Simulation summary

compound, case, theory, remark, result
HF-mediated Si–Ge bond scission in the SiGe model cluster SiH(GeH3)(OH)-GeH3 in water, "3 further explicit waters, etchant at 1 mol/L, associative path", ωB97M-V/SMD//B3LYP-D4, this method missed its lab check; ωB97M-V's barriers for Ge and SiGe are far above those from measured etch rates, gas-phase electronic component of the free-energy barrier at 25 °C 60.0 kJ mol⁻¹; implicit solvation contribution to the free energy barrier at 25 °C -49.9 kJ mol⁻¹; zero-point energy contribution to the Gibbs free energy of activation at 25 °C 4.7 kJ mol⁻¹; thermal enthalpy term ΔH‡_therm of the Gibbs energy of activation at 25 °C 0.7 kJ mol⁻¹; -TΔS term in the Gibbs free energy barrier at 25 °C 49.3 kJ mol⁻¹
low quartz (SiO2), "Cu(i)–B(Si) center, charge +1, spin 1/2, about C1 symmetry, nucleus: O with 1 B at 1.54 Å, 1 Si at 1.66 Å and 1 Cu at 2.00 Å, 2.0 Å from the atom with the most spin", HSE06, -, smallest-magnitude principal value of the ¹⁷O hyperfine tensor -39.2 MHz; oxygen-17 hyperfine interaction tensor eigenvalue with the middle absolute value -39.3 MHz; ¹⁷O HFC principal value Aii (greatest in magnitude) -76.1 MHz; core contribution to the ¹⁷O Fermi contact term 8.95 MHz